Relaxed structures from a DFT study of these cases:
- an O vacancy with added NH near the interface of amorphous La2O3 on amorphous SiO2
- an O vacancy near the interface of amorphous La2O3 on amorphous SiO2

They can include metastable forms and reference structures, such as a clean host or a free molecule. Learned potentials proposed many of the starting structures, and made any amorphous part.

A periodic cell (HLa36NO123Si35, charge +3, net moment 1 μB), relaxed in r2SCAN:
196
Lattice="11 0 0 0 11 0 0 0 26.0342" pbc="T T T"
Si 1.217 3.937 -0.002
O 5.839 8.183 0.25
La 1.287 0.83 0.338
O 0.774 8.227 0.268
O 4.611 5.881 0.378
O 7.365 10.868 0.61
La 8.743 2.923 0.673
O 2.646 3.555 0.736
O 9.936 0.42 0.773
La 10.089 6.501 0.801
O 0.047 3.276 0.905
O 2.96 10.362 0.998
La 2.525 7.028 1.206
O 5.441 3.221 1.844
O 8.614 4.982 2.089
La 7.19 8.996 2.392
O 5.328 10.565 2.431
O 0.662 6.134 2.46
O 1.307 0.998 2.748
O 9.498 8.408 2.68
O 8.534 2.034 2.772
La 6.392 5.244 2.951
La 10.073 0.054 3.205
La 2.914 3.434 3.161
O 2.702 8.038 3.252
La 6.378 1.436 3.438
La 3.017 10.468 3.356
La 9.748 3.937 4.014
O 6.308 7.512 3.954
La 0.228 7.554 4.166
O 7.893 10.414 4.3
O 4.32 5.03 4.362
O 3.638 1.787 4.503
O 7.225 4.057 4.627
O 1.237 3.645 4.731
O 0.667 9.963 4.795
O 10.216 1.707 4.912
La 4.08 7.438 5.099
O 10.204 5.701 5.523
La 1.352 1.522 5.669
O 3.534 9.802 5.66
O 6.298 1.49 5.775
La 7.523 8.587 5.998
O 1.879 7.326 6.104
La 5.435 3.71 6.193
La 8.591 1.067 6.395
La 1.508 5.058 6.63
La 1.444 9.467 6.932
O 5.516 7.942 6.993
La 4.989 10.924 7.138
O 9.167 8.024 7.432
O 8.951 3.081 7.548
O 10.616 0.104 7.606
O 1.498 2.79 7.604
O 7.382 10.36 7.571
La 8.992 5.643 7.68
O 3.681 4.909 7.754
O 6.636 4.935 7.936
O 5.161 2.141 8.198
O 2.879 10.833 8.256
O 0.134 5.302 8.492
La 5.069 6.487 8.83
La 9.316 9.805 9.11
La 10.668 2.731 9.162
La 3.229 2.826 9.208
La 7.205 2.926 9.214
O 8.946 1.311 9.984
O 8.836 4.437 10.107
O 4.352 8.662 10.143
O 0.285 9.01 10.458
La 2.443 10.184 10.484
La 0.76 6.059 10.551
O 3.104 6.777 10.637
O 1.185 3.827 10.668
O 2.426 1.377 10.868
O 6.119 6.495 11.054
N 3.613 8.017 11.21
O 4.179 3.784 11.388
O 8.35 9.889 11.402
O 6.548 2.414 11.484
La 6.256 8.779 11.735
La 8.089 5.389 12.031
La 8.505 1.171 12.209
Si 5.39 3.175 12.309
O 4.827 10.609 12.306
La 1.986 2.765 12.572
La 10.063 8.799 12.59
La 4.292 6.041 12.718
O 10.572 6.321 12.735
H 2.36 8.883 12.786
O 0.143 1.379 12.961
O 5.995 4.441 13.105
O 1.9 5.207 13.114
O 1.734 9.57 13.089
O 8.92 3.392 13.198
O 4.599 2.111 13.303
O 8.085 7.658 13.321
Si 4.769 0.504 13.622
Si 0.554 5.693 13.877
O 5.626 7.709 13.872
O 9.518 10.697 13.961
Si 10.648 0.766 14.386
O 3.392 0.218 14.461
O 6.125 0.328 14.533
Si 7.073 7.744 14.605
Si 2.176 10.179 14.598
Si 9.501 3.495 14.694
O 10.826 4.477 14.672
O 0.963 6.89 14.931
O 0.889 10.981 15.142
O 10.017 2.03 15.225
O 3.534 6.29 15.4
O 2.642 8.855 15.381
O 7.296 9.136 15.408
O 7.412 6.549 15.641
O 8.326 4.085 15.659
Si 2.278 7.323 15.768
Si 6.673 10.544 15.873
O 5.667 4.712 16.148
Si 7.26 5.106 16.342
Si 4.252 5.347 16.588
O 7.793 0.409 16.658
O 3.13 4.224 16.914
O 5.409 10.314 16.856
O 2.102 7.287 17.366
O 0.949 2.855 17.697
O 4.481 6.341 17.846
O 7.609 5.159 17.934
Si 8.256 1.152 18.018
O 9.866 1.322 18.093
O 7.542 2.599 18.145
Si 2.354 3.511 18.15
Si 3.361 7.389 18.406
Si 5.164 9.896 18.399
O 3.927 8.878 18.459
O 3.36 2.372 18.686
Si 10.734 2.535 18.733
O 9.743 3.814 18.908
Si 8.124 3.934 18.867
O 6.513 9.184 18.993
O 4.786 0.213 19.262
O 1.912 4.579 19.295
O 7.818 0.373 19.358
Si 3.713 1.274 19.814
O 2.886 6.937 19.855
Si 7.553 9.93 19.994
O 0.359 2.164 20.192
O 2.381 0.483 20.286
O 8.991 9.224 20.261
O 7.576 4.035 20.392
Si 2.454 5.517 20.486
O 3.763 4.765 21.05
Si 1.057 0.997 21.079
O 4.334 2.108 21.071
O 0.327 8.238 21.166
O 10.967 10.826 21.226
Si 10.218 9.407 21.325
O 6.724 10.113 21.376
O 1.406 5.905 21.672
Si 4.326 3.513 21.866
Si 7.371 3.822 21.968
Si 1.287 7.448 22.204
O 2.841 7.985 22.284
O 5.802 3.872 22.377
O 1.603 1.563 22.507
O 7.906 2.384 22.534
O 8.047 5.034 22.79
O 9.527 9.313 22.781
Si 6.234 10.025 22.876
O 3.443 3.378 23.234
O 4.702 9.584 23.183
Si 3.806 8.263 23.523
O 6.307 0.479 23.601
O 0.733 7.724 23.705
O 7.117 8.953 23.699
Si 2.392 2.22 23.751
Si 7.443 1.624 23.892
O 4.788 7.071 24.003
Si 8.688 8.656 23.956
O 8.902 7.083 24.179
Si 8.211 5.609 24.28
O 8.725 0.865 24.568
O 0.884 10.326 24.637
O 1.251 2.975 24.662
O 3.297 1.369 24.804
O 2.921 8.591 24.862
Si 1.221 8.808 24.861
O 6.845 2.614 25.012
O 6.772 5.826 25.069
O 9.146 4.784 25.256
O 9.085 9.298 25.394
Si 5.532 6.834 25.455
La 4.787 3.583 25.697
O 1.129 5.51 25.815
Si 8.774 10.833 25.864
La 4.869 10.49 26.031

A periodic cell (HLa36NO123Si35, charge -1, net moment 1 μB), relaxed in r2SCAN:
196
Lattice="11 0 0 0 11 0 0 0 26.0342" pbc="T T T"
Si 1.346 3.874 0.093
La 4.899 10.425 0.058
O 5.69 8.072 0.264
O 0.929 8.169 0.289
La 1.317 0.827 0.452
O 7.391 10.806 0.566
O 9.953 0.41 0.813
La 8.693 2.971 0.785
O 0.1 3.251 0.918
O 2.717 3.333 0.851
La 10.301 6.447 0.93
O 3.007 10.41 1.067
La 2.784 7.03 1.389
O 6.085 3.272 1.539
O 8.767 4.969 2.2
O 5.373 10.552 2.433
La 7.232 8.983 2.504
O 0.873 6.102 2.612
O 9.523 8.311 2.597
La 6.447 5.317 2.804
O 1.253 0.86 2.894
O 8.582 2.02 2.852
O 4.088 5.734 2.91
La 10.038 0.018 3.299
La 2.71 3.818 3.342
La 6.33 1.534 3.45
O 2.671 8.284 3.402
La 3.122 10.616 3.481
O 6.379 7.483 4.046
O 4.016 2.15 4.068
La 9.622 3.892 4.234
La 0.199 7.574 4.269
O 7.88 10.267 4.376
O 6.94 4.024 4.544
O 0.99 3.608 4.891
O 10.091 1.636 5.041
La 3.991 7.162 4.974
O 0.287 9.839 4.999
O 3.572 4.913 5.572
O 10.006 5.779 5.632
O 6.282 1.419 5.778
La 1.191 1.466 5.843
O 3.03 10.582 5.931
La 7.387 8.535 6.13
La 5.324 3.491 6.226
O 1.813 7.353 6.159
La 8.443 0.987 6.496
La 1.453 5.075 6.796
O 5.226 8.161 6.86
La 1.328 9.452 7.134
O 8.735 3.089 7.564
O 10.561 0.183 7.726
O 1.435 2.752 7.745
O 7.337 10.298 7.675
La 4.819 10.585 7.682
La 8.809 5.598 7.793
O 8.848 7.921 7.843
O 6.305 4.942 8.008
O 4.999 2.039 8.293
O 10.932 5.253 8.634
O 2.708 10.437 8.672
O 2.934 5.256 8.799
La 4.824 6.711 9.021
La 10.512 2.794 9.246
La 9.313 9.837 9.223
La 6.994 2.95 9.281
La 3.104 2.804 9.446
O 5.001 9.089 9.767
O 8.78 1.342 10.051
O 8.579 4.5 10.109
La 1.242 6.012 10.443
O 0.19 8.812 10.507
O 1.115 3.653 10.739
La 2.712 9.899 10.895
N 3.209 7.357 10.97
O 2.571 1.271 11.113
O 6.173 6.59 11.053
O 8.458 9.818 11.456
O 6.443 2.437 11.564
O 4.089 3.825 11.551
La 6.3 8.864 11.634
La 8.02 5.402 12.104
La 8.396 1.134 12.272
Si 5.322 3.217 12.429
O 4.897 10.644 12.362
O 10.619 6.305 12.538
La 1.908 2.665 12.693
La 10.316 8.801 12.695
O 10.804 1.6 12.882
La 4.234 6.144 12.89
O 1.917 5.171 13.035
O 1.508 9.876 13.104
O 8.693 3.413 13.236
O 5.97 4.487 13.185
O 4.585 2.127 13.444
O 8.229 7.586 13.414
Si 4.775 0.509 13.695
Si 0.549 5.701 13.736
O 5.714 7.803 13.846
H 2.94 7.818 14.044
O 9.587 10.708 14.062
Si 10.578 0.931 14.362
O 3.471 0.094 14.545
O 10.789 4.455 14.481
O 6.178 0.375 14.565
Si 7.14 7.789 14.603
Si 2.014 10.354 14.558
Si 9.423 3.565 14.655
O 0.891 6.84 14.851
O 1.012 0.574 15.045
O 9.861 2.117 15.254
O 3.616 6.158 15.346
Si 2.324 7.497 15.409
O 7.389 9.188 15.402
O 2.023 9.15 15.618
O 8.382 4.26 15.693
O 7.301 6.652 15.755
Si 6.734 10.569 15.875
O 5.724 4.637 16.23
Si 7.259 5.182 16.398
Si 4.28 5.308 16.562
O 7.834 0.444 16.679
O 3.185 4.166 16.942
O 5.484 10.313 16.876
O 2.254 7.271 17.088
O 0.97 2.861 17.704
O 4.537 6.297 17.83
Si 8.293 1.183 18.028
O 7.661 5.213 17.99
O 9.902 1.332 18.132
Si 2.408 3.45 18.147
O 7.597 2.637 18.166
Si 3.367 7.363 18.233
O 3.99 8.832 18.431
Si 5.211 9.856 18.397
O 3.37 2.239 18.605
Si 10.778 2.545 18.753
O 9.799 3.832 18.938
Si 8.179 3.974 18.887
O 6.573 9.168 19.005
O 4.831 0.152 19.302
O 7.84 0.392 19.358
O 2.016 4.447 19.374
O 2.803 6.916 19.677
Si 3.76 1.24 19.801
Si 7.614 9.937 19.981
O 0.411 2.156 20.205
O 9.063 9.24 20.213
O 2.442 0.47 20.34
O 7.646 4.072 20.414
Si 2.533 5.533 20.447
O 4.383 2.177 20.98
Si 1.109 0.998 21.105
O 3.88 4.865 21.06
O 0.347 8.225 21.169
O 0.023 10.82 21.217
Si 10.259 9.41 21.314
O 6.841 10.111 21.386
O 1.505 5.933 21.654
Si 4.387 3.55 21.835
Si 7.452 3.811 21.987
Si 1.359 7.473 22.192
O 2.892 8.067 22.193
O 5.873 3.843 22.362
O 1.619 1.557 22.537
O 8.02 2.359 22.475
O 8.139 4.991 22.834
O 9.539 9.353 22.75
Si 6.306 10.081 22.875
O 4.752 9.681 23.068
O 3.48 3.356 23.17
Si 3.88 8.352 23.423
O 6.378 0.544 23.56
O 0.844 7.741 23.702
Si 2.455 2.207 23.768
O 4.924 7.184 23.8
O 7.161 9.024 23.75
Si 7.559 1.641 23.868
Si 8.74 8.682 23.954
O 8.966 7.107 24.059
Si 8.293 5.644 24.303
O 8.797 0.832 24.555
O 1.357 2.984 24.696
O 0.957 10.315 24.708
O 3.378 1.343 24.778
O 3.04 8.651 24.791
O 6.987 2.694 24.916
Si 1.334 8.797 24.905
O 6.841 5.907 25.023
O 9.208 4.868 25.332
Si 5.502 6.807 25.299
O 9.181 9.296 25.379
La 4.857 3.485 25.71
Si 8.826 10.819 25.875
O 1.343 5.452 25.96
O 4.489 5.765 25.994

A periodic cell (HLa36NO123Si35, charge +2), relaxed in r2SCAN:
196
Lattice="11 0 0 0 11 0 0 0 26.0342" pbc="T T T"
Si 1.216 3.897 0.135
O 5.881 8.111 0.167
O 4.59 5.817 0.25
La 1.311 0.773 0.373
O 0.908 8.122 0.37
La 8.717 2.929 0.665
O 7.375 10.931 0.652
O 9.952 0.413 0.806
La 10.075 6.521 0.785
O 2.644 3.637 0.927
O 0.049 3.222 1.036
O 2.945 10.312 1.01
La 2.536 6.709 1.304
O 5.476 3.042 1.873
O 8.683 4.959 2.015
La 7.22 8.834 2.24
O 5.316 10.409 2.27
O 0.562 5.913 2.506
O 9.534 8.3 2.548
O 1.438 0.977 2.718
O 8.539 2.16 2.811
La 6.645 5.088 3.192
La 10.175 10.98 3.245
La 6.482 1.186 3.254
La 3.117 2.998 3.314
O 2.66 7.863 3.259
La 3.065 10.23 3.372
La 10.325 3.839 3.658
O 6.353 7.336 3.702
O 7.929 10.407 4.072
La 0.17 7.471 4.155
O 4.433 4.794 4.363
O 3.526 1.233 4.85
O 1.49 3.455 4.758
O 0.737 9.911 4.764
O 10.303 1.656 4.868
La 4.122 7.252 5.102
O 7.469 4.663 5.219
O 4.767 9.501 5.183
O 10.457 5.439 5.301
O 6.315 1.775 5.518
La 7.315 8.693 5.837
La 1.299 1.257 5.996
O 1.873 7.264 6.065
La 8.546 1.249 6.274
La 5.511 3.923 6.356
O 9.474 8.023 6.469
La 1.497 4.984 6.586
La 4.828 0.212 6.715
O 5.784 7.232 6.792
La 8.817 5.556 7.107
La 0.607 9.009 7.053
O 7.29 10.491 7.401
O 10.402 0.171 7.53
O 8.881 3.106 7.614
O 2.56 10.596 7.644
O 1.462 2.819 7.75
O 3.685 5.004 7.768
O 5.079 2.211 8.156
O 6.641 4.875 8.246
O 10.921 5.39 8.299
La 5.169 6.569 8.902
La 3.232 3.131 9.246
La 9.055 10.024 9.153
La 7.155 2.883 9.278
La 10.583 2.854 9.283
O 0.342 8.917 9.524
La 2.307 10.237 9.927
O 8.807 1.239 10.041
O 4.319 8.854 10.219
O 8.948 4.263 10.33
La 0.477 6.272 10.294
O 2.33 1.386 10.629
O 1.212 4.036 10.607
O 2.913 7.04 10.702
O 5.943 6.483 11.186
N 3.466 8.268 11.248
O 4.069 3.893 11.507
O 8.508 9.881 11.534
O 6.563 2.829 11.575
La 6.322 8.755 11.709
La 7.971 5.303 12.042
H 2.321 9.016 12.241
La 8.306 1.159 12.303
O 5.93 0.048 12.386
La 1.933 2.787 12.44
Si 5.315 3.377 12.437
La 4.103 6.191 12.748
O 10.653 6.372 12.675
O 10.945 1.579 12.795
O 1.615 9.524 12.788
La 9.956 8.76 12.861
O 4.61 2.177 13.336
O 8.725 3.371 13.339
O 5.796 4.627 13.317
O 1.883 5.059 13.336
O 8.033 7.599 13.436
Si 5.069 0.627 13.599
O 3.64 10.881 13.816
Si 0.521 5.711 13.891
O 5.547 7.804 13.889
O 9.63 10.762 14.064
Si 2.249 10.177 14.188
Si 10.719 0.928 14.268
O 1.177 0.266 14.744
O 10.61 4.661 14.723
Si 6.959 7.769 14.665
Si 9.411 3.551 14.772
O 6.037 0.579 14.904
O 0.918 6.954 14.923
O 10.124 2.131 15.231
O 2.565 8.939 15.172
O 3.486 6.383 15.448
O 7.222 9.216 15.376
Si 2.236 7.451 15.721
O 8.241 4.107 15.777
O 7.261 6.615 15.765
Si 6.62 10.562 16.027
O 5.579 4.739 16.275
Si 7.17 5.141 16.43
Si 4.169 5.425 16.638
O 7.795 0.308 16.843
O 3.034 4.319 16.983
O 5.367 10.219 16.993
O 2.08 7.551 17.323
O 0.927 2.858 17.771
O 4.38 6.431 17.893
O 7.55 5.177 18.021
Si 8.263 1.148 18.13
O 9.87 1.333 18.162
O 7.533 2.589 18.19
Si 2.341 3.505 18.198
Si 3.263 7.479 18.447
O 3.382 2.351 18.637
Si 5.161 9.897 18.558
O 3.908 8.912 18.719
Si 10.716 2.553 18.811
Si 8.089 3.936 18.912
O 9.713 3.828 18.969
O 6.542 9.211 19.104
O 4.822 0.256 19.376
O 1.922 4.468 19.438
O 7.865 0.418 19.508
Si 3.722 1.332 19.845
O 2.665 6.931 19.816
Si 7.594 9.955 20.089
O 2.389 0.554 20.337
O 0.315 2.174 20.279
O 9.022 9.23 20.342
O 7.521 4.004 20.427
Si 2.417 5.52 20.545
Si 1.06 1.023 21.149
O 4.297 2.237 21.071
O 3.796 4.908 21.131
O 0.313 8.211 21.267
O 0.014 10.812 21.298
Si 10.241 9.408 21.415
O 6.766 10.144 21.459
O 1.374 5.865 21.748
Si 4.311 3.61 21.919
Si 7.354 3.804 22.005
Si 1.28 7.406 22.286
O 2.835 7.944 22.294
O 5.795 3.899 22.449
O 1.591 1.58 22.587
O 7.871 2.351 22.55
O 8.095 5.011 22.774
O 9.547 9.337 22.87
Si 6.236 10.015 22.933
O 4.702 9.555 23.16
O 3.401 3.434 23.265
Si 3.841 8.211 23.504
O 6.284 0.461 23.673
O 7.123 8.941 23.743
Si 2.403 2.248 23.814
O 0.776 7.652 23.803
Si 7.436 1.603 23.924
O 4.857 7.025 23.906
Si 8.69 8.65 24.015
O 8.914 7.072 24.196
Si 8.25 5.577 24.27
O 8.729 0.838 24.581
O 0.932 10.221 24.715
O 3.341 1.402 24.841
O 1.282 2.939 24.797
O 3.007 8.518 24.878
O 6.86 2.619 25.023
O 6.807 5.764 25.041
Si 1.315 8.716 24.962
O 9.197 4.744 25.223
Si 5.553 6.765 25.381
O 9.054 9.28 25.47
La 4.792 3.506 25.791
O 1.077 5.444 25.846
Si 8.78 10.841 25.907
La 4.836 10.392 26.019

A periodic cell (HLa36NO123Si35, charge +2, net moment 2 μB), relaxed in r2SCAN:
196
Lattice="11 0 0 0 11 0 0 0 26.0342" pbc="T T T"
La 4.902 10.441 0.017
Si 1.373 3.885 0.108
O 4.619 5.779 0.089
O 5.805 8.101 0.275
O 0.958 8.179 0.377
La 1.37 0.846 0.479
O 7.443 10.878 0.628
La 8.748 2.983 0.679
O 10.016 0.431 0.803
La 10.328 6.434 0.837
O 2.75 3.364 0.872
O 0.128 3.321 0.982
O 3.038 10.44 1.099
La 2.796 6.962 1.389
O 6.055 3.226 1.546
O 8.736 5.027 2.108
La 7.251 8.946 2.387
O 5.408 10.532 2.4
O 0.848 6.02 2.601
O 9.533 8.395 2.621
O 8.676 2.062 2.77
La 6.463 5.258 2.801
O 1.384 0.937 3.029
O 4.081 5.663 2.983
La 10.066 0.018 3.265
La 6.464 1.484 3.278
La 2.779 3.748 3.332
O 2.662 8.249 3.395
La 3.199 10.555 3.478
La 9.78 3.923 4.032
O 6.378 7.481 4.013
La 0.199 7.578 4.194
O 4.21 2.153 4.264
O 7.887 10.414 4.282
O 7.01 3.892 4.545
O 1.075 3.61 4.84
O 10.088 1.697 5.013
La 3.989 7.143 4.972
O 0.233 9.843 5.007
O 5.872 1.148 5.642
O 10.074 5.726 5.582
O 3.608 4.909 5.673
La 1.194 1.448 5.797
O 2.941 10.6 5.928
La 7.335 8.639 6.004
O 1.794 7.364 6.129
La 5.353 3.517 6.195
La 8.414 1.079 6.387
La 1.4 5.102 6.726
O 5.198 8.226 6.846
La 1.232 9.413 7.096
O 8.585 3.082 7.579
O 7.293 10.424 7.575
La 4.739 10.649 7.572
O 10.405 0.3 7.676
O 1.478 2.79 7.722
La 8.744 5.605 7.668
O 8.732 7.941 7.7
O 6.231 5.029 8.02
O 4.993 2.113 8.256
O 10.841 5.199 8.533
O 2.644 10.328 8.639
O 2.842 5.498 8.944
La 4.847 6.793 8.979
La 10.507 2.741 9.136
La 9.155 9.843 9.132
La 6.97 2.998 9.325
La 3.124 3.042 9.393
O 4.953 9.088 9.837
O 8.804 1.387 10.063
O 8.523 4.605 10.114
La 0.946 6.064 10.371
O 10.891 8.504 10.386
O 1.044 3.694 10.719
La 2.863 10.118 10.844
O 2.635 1.366 10.971
O 6.017 6.564 11.148
N 2.982 7.453 11.395
O 8.369 9.828 11.376
O 6.439 2.346 11.582
O 4.14 3.84 11.579
La 6.266 8.84 11.722
La 8.04 5.371 12.139
H 2.428 7.911 12.146
La 8.435 1.132 12.261
Si 5.344 3.148 12.443
O 4.831 10.622 12.405
La 1.895 2.705 12.636
La 10.203 8.773 12.587
O 10.619 6.28 12.656
O 0.008 1.402 12.974
La 4.33 6.002 12.96
O 1.546 9.658 13.009
O 8.835 3.368 13.211
O 6.038 4.391 13.215
O 1.944 5.155 13.16
O 8.144 7.635 13.334
O 4.55 2.115 13.454
Si 4.706 0.502 13.736
Si 0.554 5.654 13.833
O 5.669 7.696 13.938
O 9.456 10.667 13.977
Si 10.576 0.742 14.408
O 3.295 0.176 14.464
Si 2.026 10.152 14.467
O 6.073 0.325 14.625
O 10.804 4.421 14.6
Si 7.139 7.758 14.617
Si 9.461 3.472 14.691
O 0.913 6.808 14.959
O 0.83 0.022 15.173
O 9.934 2.012 15.249
O 2.51 8.85 15.316
O 3.506 6.322 15.45
O 7.35 9.153 15.414
O 8.317 4.103 15.668
O 7.474 6.578 15.678
Si 2.21 7.34 15.771
Si 6.691 10.529 15.917
O 5.666 4.792 16.172
Si 7.275 5.137 16.365
Si 4.25 5.407 16.642
O 7.808 0.412 16.684
O 5.451 10.248 16.916
O 3.147 4.278 16.993
O 2.086 7.338 17.382
O 0.975 2.894 17.743
O 4.483 6.415 17.882
Si 8.292 1.152 18.035
O 7.626 5.16 17.956
O 9.901 1.338 18.112
O 7.57 2.595 18.174
Si 2.386 3.524 18.212
Si 3.333 7.435 18.436
O 3.913 8.916 18.548
Si 5.192 9.882 18.465
O 3.402 2.364 18.679
Si 10.761 2.546 18.769
O 9.762 3.82 18.947
Si 8.142 3.938 18.89
O 6.531 9.159 19.07
O 4.851 0.23 19.295
O 7.872 0.347 19.361
O 1.965 4.54 19.41
Si 3.774 1.296 19.829
O 2.858 6.943 19.873
Si 7.609 9.917 20.024
O 0.39 2.162 20.223
O 2.447 0.514 20.322
O 9.046 9.204 20.282
O 7.581 4.057 20.404
Si 2.508 5.531 20.563
Si 1.108 1.002 21.106
O 4.406 2.158 21.056
O 3.851 4.823 21.114
O 0.045 10.803 21.203
O 0.339 8.205 21.253
Si 10.264 9.408 21.355
O 6.823 10.143 21.417
O 1.489 5.919 21.774
Si 4.394 3.535 21.897
Si 7.44 3.814 21.986
Si 1.343 7.469 22.291
O 2.875 8.064 22.294
O 5.874 3.861 22.427
O 1.623 1.551 22.549
O 8.005 2.357 22.471
O 8.16 5.005 22.795
O 9.568 9.412 22.808
Si 6.31 10.07 22.909
O 3.487 3.343 23.238
O 4.762 9.662 23.154
Si 3.888 8.329 23.5
O 6.388 0.526 23.619
Si 2.449 2.182 23.792
O 0.836 7.75 23.804
O 7.178 9.002 23.758
Si 7.566 1.64 23.866
O 4.926 7.152 23.872
Si 8.76 8.696 23.975
O 9.012 7.12 24.073
Si 8.339 5.649 24.261
O 8.815 0.861 24.575
O 1.354 2.946 24.747
O 3.376 1.32 24.809
O 0.995 10.324 24.786
O 7.002 2.705 24.915
O 3.066 8.632 24.886
O 6.904 5.899 25.022
Si 1.359 8.805 24.985
O 9.281 4.854 25.259
Si 5.586 6.814 25.343
O 9.165 9.303 25.422
La 4.884 3.508 25.652
O 1.39 5.46 25.926
Si 8.861 10.846 25.89

A periodic cell (HLa36NO123Si35, net moment 2 μB), relaxed in r2SCAN:
196
Lattice="11 0 0 0 11 0 0 0 26.0342" pbc="T T T"
O 4.531 5.769 0.01
La 4.906 10.435 0.036
Si 1.355 3.875 0.092
O 5.724 8.083 0.273
O 0.938 8.165 0.298
La 1.328 0.832 0.442
O 7.406 10.814 0.572
O 9.968 0.416 0.817
La 8.697 2.963 0.767
O 2.729 3.34 0.849
O 0.11 3.269 0.936
La 10.311 6.435 0.904
O 3.018 10.424 1.065
La 2.787 7.021 1.379
O 6.095 3.255 1.54
O 8.757 4.98 2.185
O 5.384 10.56 2.43
La 7.242 8.977 2.463
O 0.872 6.092 2.608
O 9.533 8.341 2.609
La 6.445 5.29 2.802
O 1.284 0.893 2.92
O 8.599 2.022 2.85
O 4.082 5.725 2.939
La 10.049 0.03 3.295
La 2.703 3.815 3.317
La 6.355 1.513 3.445
O 2.656 8.29 3.394
La 3.133 10.613 3.462
O 6.385 7.483 4.033
O 4.069 2.225 4.104
La 9.65 3.898 4.188
La 0.207 7.594 4.242
O 7.881 10.3 4.351
O 6.972 3.984 4.554
O 1.005 3.622 4.893
O 10.101 1.654 5.05
La 3.987 7.162 4.956
O 0.291 9.858 5.014
O 3.568 4.946 5.641
O 10.042 5.769 5.63
O 6.215 1.329 5.829
La 1.201 1.493 5.84
O 3.035 10.63 5.917
La 7.374 8.56 6.081
La 5.301 3.461 6.177
O 1.809 7.38 6.161
La 8.439 0.992 6.48
La 1.417 5.111 6.775
O 5.223 8.18 6.842
La 1.332 9.475 7.125
O 8.704 3.072 7.58
La 4.824 10.685 7.586
La 8.779 5.578 7.741
O 7.334 10.31 7.685
O 10.529 0.173 7.759
O 1.434 2.793 7.763
O 8.77 7.895 7.818
O 6.277 4.97 7.988
O 4.944 2.089 8.294
O 10.892 5.253 8.62
O 2.725 10.478 8.659
O 2.896 5.404 8.911
La 4.877 6.735 8.905
La 10.489 2.773 9.249
La 9.255 9.797 9.193
La 6.97 2.957 9.277
La 3.091 2.938 9.454
O 4.955 9.054 9.781
O 8.731 1.347 10.059
O 8.546 4.517 10.099
La 1.083 6.074 10.415
O 0.155 8.588 10.469
O 1.064 3.695 10.743
La 2.803 10.069 10.88
O 2.57 1.327 11.092
O 6.076 6.547 11.054
N 3.359 7.543 11.103
O 8.432 9.786 11.432
O 6.407 2.479 11.565
O 4.037 3.845 11.629
La 6.271 8.807 11.664
La 7.981 5.371 12.102
La 8.34 1.11 12.262
O 4.952 10.693 12.317
Si 5.287 3.214 12.466
O 10.571 6.284 12.555
La 1.849 2.721 12.699
La 10.288 8.774 12.672
O 10.764 1.597 12.806
O 1.897 5.213 13.019
La 4.229 6.105 12.995
O 1.521 9.851 13.022
O 8.669 3.402 13.226
O 5.941 4.475 13.24
O 8.189 7.582 13.384
O 4.564 2.109 13.473
Si 4.793 0.493 13.693
Si 0.523 5.693 13.742
O 5.698 7.78 13.884
O 9.607 10.682 14.019
H 2.936 7.811 14.078
Si 10.58 0.925 14.291
O 10.802 4.405 14.451
Si 2.006 10.333 14.488
O 3.503 10.983 14.505
O 6.193 0.355 14.56
Si 9.413 3.54 14.642
Si 7.143 7.777 14.615
O 1.053 0.614 14.916
O 0.859 6.819 14.868
O 9.859 2.084 15.209
O 3.588 6.12 15.36
Si 2.274 7.507 15.426
O 7.4 9.178 15.401
O 1.905 9.153 15.568
O 8.392 4.237 15.691
O 7.337 6.632 15.748
Si 6.744 10.558 15.884
O 5.732 4.642 16.234
Si 7.274 5.167 16.405
Si 4.282 5.295 16.579
O 7.843 0.438 16.678
O 5.493 10.304 16.879
O 3.201 4.148 16.966
O 2.26 7.312 17.091
O 0.976 2.855 17.705
O 4.536 6.305 17.827
Si 8.303 1.173 18.033
O 7.677 5.2 17.991
O 9.912 1.326 18.124
O 7.604 2.626 18.17
Si 2.411 3.436 18.166
Si 3.373 7.372 18.243
O 3.998 8.837 18.444
Si 5.226 9.855 18.408
O 3.369 2.224 18.625
Si 10.786 2.533 18.757
Si 8.187 3.961 18.896
O 9.805 3.817 18.953
O 6.586 9.159 19.005
O 4.851 0.152 19.311
O 7.856 0.379 19.361
O 2.015 4.44 19.384
O 2.801 6.91 19.676
Si 3.772 1.229 19.819
Si 7.629 9.923 19.986
O 0.429 2.139 20.202
O 9.077 9.227 20.222
O 2.461 0.45 20.361
O 7.642 4.068 20.417
Si 2.538 5.527 20.453
O 4.392 2.171 20.997
Si 1.121 0.985 21.111
O 3.89 4.862 21.058
O 0.367 8.219 21.177
O 0.031 10.813 21.228
Si 10.274 9.4 21.321
O 6.85 10.094 21.389
O 1.517 5.925 21.665
Si 4.394 3.551 21.841
Si 7.455 3.812 21.99
Si 1.374 7.466 22.201
O 2.91 8.053 22.208
O 5.878 3.844 22.377
O 1.626 1.555 22.543
O 8.026 2.36 22.478
O 8.144 4.997 22.833
O 9.557 9.338 22.759
Si 6.324 10.062 22.88
O 4.771 9.665 23.094
O 3.483 3.363 23.178
Si 3.895 8.335 23.44
O 6.4 0.526 23.567
O 0.858 7.737 23.712
Si 2.461 2.208 23.768
O 4.933 7.165 23.827
O 7.179 9.002 23.753
Si 7.57 1.634 23.865
Si 8.759 8.672 23.963
O 8.994 7.098 24.095
Si 8.309 5.635 24.305
O 8.814 0.84 24.561
O 1.359 2.974 24.706
O 0.972 10.311 24.72
O 3.389 1.346 24.781
O 3.053 8.642 24.809
O 6.991 2.683 24.918
Si 1.346 8.792 24.912
O 6.864 5.9 25.04
O 9.227 4.844 25.323
Si 5.531 6.807 25.321
O 9.192 9.297 25.388
La 4.872 3.488 25.694
Si 8.842 10.822 25.875
O 1.358 5.454 25.953
